[PBEsol on HSE06 geometries] diamond cubic elemental silicon, substitutional Pt adjacent to substitutional In, charge 0, spin 1/2, about Cs symmetry, nucleus: Si with 3 Si at 2.32 to 2.34 Å and 1 In at 2.54 Å, 6.22 Å from the atom with the most spin: site spin magnetisation (Voronoi-cell integration) = 0.051 electrons
[HSE06 on r2SCAN geometries] amorphous Ga-Zn-O with Ga:Zn = 1:1, O atom (bonded to 1 Ga and 3 Zn; 2.65 Å from the defect) at an O vacancy (charge +2; the missing O was bonded to 1 Ga and 3 Zn; nearest metals Ga at 2.2 Å, Zn at 2.7 Å, Zn at 2.8 Å, Zn at 2.8 Å and Zn at 3.1 Å) (remark: such values missed their lab check; a learned potential made the glass; includes a lasting rearrangement of the glass): nuclear quadrupole coupling constant C_Q of ¹⁷O = -3.12 MHz
[ωB97X-D3(BJ)] product complex of the gas-phase ligand exchange Ni(CH2CHCH2)Cp + SiH(CH3)3 → NiHCp + Si(CH2CHCH2)(CH3)3, total electron spin 0: scissile Ni–C bond distance = 1.98 angstrom, Mayer bond order (MBO) of the Ni–C bond cleaved during the reaction = 1.26, scissile Si–H bond distance = 3.56 angstrom, Mayer bond order (MBO) of the Si–H bond cleaved during the reaction = 0.00, nickel–hydrogen distance for the bond that the reaction forms = 1.44 angstrom, Mayer bond order of the Ni–H bond formed in the reaction = 0.91
[DFT (r2SCAN)] amorphous Ga-Zn-O with Ga:Zn = 2:1, O atom (bonded to 2 Ga and 1 Zn; 3.88 Å from the defect) at interstitial H (charge -1; as a hydroxyl; nearest metals Ga at 2.3 Å, Zn at 2.4 Å, Ga at 2.5 Å, Ga at 2.5 Å and Zn at 2.7 Å) (remark: not checked against measurements; a learned potential made the glass; metals trap two of the electrons; includes a lasting rearrangement of the glass; without the cell's charged background, about 0.2 eV higher per unit of positive charge; with the core hole its sign may differ): initial-state O 1s core-level shift (CLS) from the mean O binding energy in the defect-free film = -0.32 eV, O 1s binding energy shift in the initial-state approximation, relative to the same atom without the defect = 0.12 eV
[DFT (r2SCAN)] amorphous Ga-Zn-O with Ga:Zn = 1:5, Zn atom (bonded to 4 O; 3.82 Å from the defect) at interstitial H (charge -1; as a hydroxyl; nearest metals Zn at 2.3 Å, Zn at 2.5 Å, Zn at 2.8 Å, Zn at 3.0 Å and Zn at 3.4 Å) (remark: not checked against measurements; a learned potential made the glass; metals trap two of the electrons, and in HSE06 such forms are almost never as stable as charge +1; includes a lasting rearrangement of the glass; without the cell's charged background, about 0.2 eV higher per unit of positive charge; with the core hole its sign may differ): initial-state Zn 1s core-level shift (CLS) from the mean Zn binding energy in the defect-free film = 0.28 eV, Zn 1s binding energy shift in the initial-state approximation, relative to the same atom without the defect = -0.01 eV
[DFT (r2SCAN)] alpha-quartz silicon(IV) oxide, Zr on the Si site adjacent to Ga on the Si site, total magnetic moment 2 μB for q = +1 and 1 μB for q = 0, metastable configuration at q = 0 (remark: it has rearranged away from the named sites; the same atoms are lower as another defect; one charge would lose its carrier to a band; from an extrapolated curve; such values missed their lab check): reorganisation energy λ for q = +1, starting at the q = 0 equilibrium geometry = 1.67 eV
[LAK with a full core hole on r2SCAN geometries] In-Ga-Zn oxide (amorphous, 1:1:4 metal atomic ratio), mean spectrum of 8 random O atoms, defect-free, melt-quenched sample 6, broadened by 1 eV, energy scale aligned to the experimental peak of ZnO (remark: such values missed their lab check; a learned potential made the glass): O K-edge XANES onset energy at σ = 0.25 Mb = 532.13 eV, center of gravity of the O K-edge absorption from 528 to 548 eV = 538.62 eV, O K-edge XAS peak position (only peak) = 534.6 eV
[r2SCAN on HSE06 geometries] monoclinic zirconium(IV) oxide (P2_1/c, monoclinic), Ge on the Zr site adjacent to C on the O site, charge -1, spin 1/2, on the O site with 4 Zr at a mean 2.21 Å, about C1 symmetry, nucleus: O with 3 Zr at 2.05 to 2.17 Å, 3.09 Å from the atom with the most spin (remark: this charge is never the stable one; in a test radical the isotropic part was over 25% off the all-electron value): isotropic hyperfine parameter a for ¹⁷O = -7.81 MHz, ¹⁷O anisotropic hfi parameter (A∥ − a)/2 = -3.59 MHz
[harmonic transition-state theory on RPBE//rev-vdW-DF2] reaction Mo(N(CH3)2)4* → Mo(CH3NCH2)(N(CH3)2)3* + H* on Si-terminated tetragonal MoSi2(112) precovered with 6.1 Cl per nm², periodic surface cell of 1.65 square nanometres (remark: the surface itself rearranges; includes a transfer of charge that depends on the cell, and is probably overstated; the layer rearranges into a higher form than its reference, and a lower one may exist; the search may have missed a lower arrangement of the layer; may include a further rebuilding of the surface; may be too fast, as any rise to the separated fragments isn't counted): decadic logarithm of the forward rate coefficient in s⁻¹ at 200 °C = -39.2, decadic logarithm of the forward rate coefficient in s⁻¹ at 300 °C = -31.0, decadic logarithm of the forward rate coefficient in s⁻¹ at 400 °C = -25.3
[r2SCAN+rVV10] clean Ge(100)-p(2×2) surface with asymmetric dimers, surface Ge atom (bonded to 3 Ge, and to Ti of the adsorbate; 0.4 Å below the adsorbate-free surface's top heavy atom) beside the adsorbed product of the step TiCl4 → TiCl3* + Cl*, θ = 0.78 nm⁻² (remark: the product may have lower forms): minimum bond distance r_min(Ge–Ge) = 2.46 angstrom, maximum Ge–Ge bond length = 2.53 angstrom, r(Ge_surf–Ti_ads) = 2.50 angstrom
[DFT (r2SCAN)] amorphous In-Ga-Zn oxide (In:Ga:Zn = 5:1:6), Ga atom (with a share of the trapped electrons; neighbours O at 1.84, 1.86 and 1.94 Å; nearest metal Zn at 2.65 Å; 1.41 Å from the defect) at an O vacancy (charge 0; the missing O was bonded to 1 In, 1 Ga and 2 Zn; nearest metals Ga at 1.4 Å, Zn at 1.6 Å, Zn at 1.7 Å, In at 2.7 Å and Zn at 3.3 Å) (remark: such values missed their lab check; a learned potential made the glass): ⁷¹Ga quadrupole coupling constant (C_Q) = 11.4 MHz, η_Q = 0.53
[hybrid DFT (HSE06)] C (Fd-3m), Ni on C's site, charge 0, spin 1, about C3v symmetry: N↑ − N↓ summed over all C atoms = 1.18 electrons, N↑ − N↓ summed over all Ni atoms = 0.82 electrons
[G0W0@r2SCAN + r2SCAN relaxation energies] orthorhombic silicon carbodiimide nitride (Aea2, orthorhombic), Y on the C site (remark: an unsure finite-size correction; less sure for a partly filled d or f shell; the host's gap may be too narrow; a doubtful quasiparticle; not converged with the cell's size; not checked against measurements): trap level E_t − E_v (3+/2+) = 1.71 eV
[r2SCAN+rVV10] In_4/NH-TiN(111) (full NH layer on the next N sites), most stable 3D or vertical isomer (remark: an idealized termination): shortest intracluster In–In distance = 3.12 angstrom, min. distance to a surface nitrogen atom = 2.22 angstrom, net atomic charge summed over the cluster, Bader method = 2.36 e, net Hirshfeld spin moment of the cluster = 0.0 μ_B, cluster adhesion energy referenced to the unrelaxed gas-phase cluster in its supported shape (positive means bound) = 2.41 eV
[DFT (r2SCAN)] amorphous Ga-Zn-O with Ga:Zn = 1:2, Zn atom (bonded to 5 O; to 4 O without the defect; 3.77 Å from the defect) at interstitial H (charge -1; as H on metal; nearest metals Ga at 1.5 Å, Ga at 2.6 Å, Zn at 2.9 Å, Zn at 3.0 Å and Ga at 3.1 Å) (remark: such values missed their lab check; a learned potential made the glass; usually not the lowest form at this charge; includes a lasting rearrangement of the glass): ⁶⁷Zn quadrupolar coupling constant C_Q = -22.6 MHz, η_Q = 0.64
[DFT (PBEsol)] polar orthorhombic (Pca21) HfO2 with Ti on 12.5% of the cation sites, (111) film at +2% biaxial strain, one quasi-random Hf28Ti4O64 cell, uniform polarization reversal through the tetragonal structure (remark: not checked against measurements; the tetragonal structure is distorted): ferroelectric switching barrier = 50.4 meV per formula unit, energy offset of the reversed-polarization state from the starting state, without dopant migration = 8.2 meV per formula unit, spontaneous polarization P_s (half the switched charge along c) = 45.2 μC/cm²
[PW6B95-D3(BJ)//ωB97X-D3(BJ)] initial complex formed between Ru(CH2CHCH2)2 and CH3OH in the gas phase before the oxidative-addition step that yields RuH(CH2CHCH2)2(CH3O), total electron spin 0 (remark: not checked against measurements): H_rel (298 K, separated reactants as zero) = -59.3 kJ mol⁻¹
[DFT (r2SCAN)] amorphous In-Zn-O with In:Zn = 1:3, O atom (bonded to 4 Zn; 3.18 Å from the defect) at an O vacancy (charge +2; the missing O was bonded to 1 In and 2 Zn; nearest metals Zn at 2.2 Å, In at 2.2 Å, Zn at 2.2 Å, Zn at 2.5 Å and Zn at 2.8 Å) (remark: such values missed their lab check; a learned potential made the glass): nuclear quadrupole coupling constant C_Q of ¹⁷O = -1.52 MHz, η_Q = 0.52
[DFT (r2SCAN)] cubic cobalt metal (Fm-3m, cubic), C_i–C_i defect pair, pair at 4.33 Å in a cell of 108 lattice sites, no bridging host atoms, 6 Co in the first shell of each C: excess relaxation volume of the pair over the two separated defects combined = 0.2 Å3, largest shift in position of any host atom = 0.12 angstrom, C Bader charge = -0.96 e, closest C-Co contact = 1.86 angstrom
[RPBE//rev-vdW-DF2] the reaction AlH(CH3O)* → AlH* + CH3O* on Al-terminated D023-ZrAl3(110) (remark: this method puts whole depositions too far uphill): reaction energy at infinite separation of the adsorbed species = 0.14 eV
[r2SCAN+rVV10] a 3-atom Pt cluster on bare RuAl(110), unreacted with the surface (remark: this method missed its lab check; the slab's magnetism may be an artefact): flat-lying to heaped or upright conversion energy = 1.99 eV
[r2SCAN+rVV10 + harmonic transition-state theory on rescaled r2SCAN geometries and vibrations] trigonal ditantalum carbide (P-3m1, trigonal), interstitial N diffusion, easiest diffusion direction, lying in (001) (remark: not checked against measurements; one saddle of the network is mostly a move of host atoms, with an assumed prefactor): log10 diffusivity (m²/s, T = 100 °C) = -41.2, log10 diffusivity (m²/s, T = 400 °C) = -25.5, log10 diffusivity (m²/s, T = 800 °C) = -18.3, activation energy for diffusion from the Arrhenius slope at 400 °C = 2.60 eV, log10 of the diffusion pre-exponential factor D_0 (m²/s) at 400 °C = -6.1
[r2SCAN+rVV10] AlN(10-10), with one NH2 on each top Al and one H on each top N, reaction N-H* + N-Ta(NH2)4* → (N)2Ta(NH2)3* + NH3 (condensation; following N-H* + TaCl5 → N-TaCl4* + HCl and then N-TaCl4* + NH3 → N-TaCl3(NH2)* + HCl and then N-TaCl3(NH2)* + NH3 → N-TaCl2(NH2)2* + HCl and then N-TaCl2(NH2)2* + NH3 → N-TaCl(NH2)3* + HCl and then N-TaCl(NH2)3* + NH3 → N-Ta(NH2)4* + HCl; the grafted Ta is bonded to one N of the surface), 0.93 nm² cell (remark: a surface group had already gained or lost an atom, unlike in the equation; the initial surface has a lower form; the starting fragment isn't quite the equation's): difference in zero-point energy between the separated products and the reactant state (products minus reactant) = -0.04 eV
[r2SCAN+rVV10] CO2/hexagonal La2O3(0001) (clean), molecular adsorbate, areal density 0.83 nm⁻² (remark: a bond of the surface opens): binding energy to the surface (negative if bound) = -1.43 eV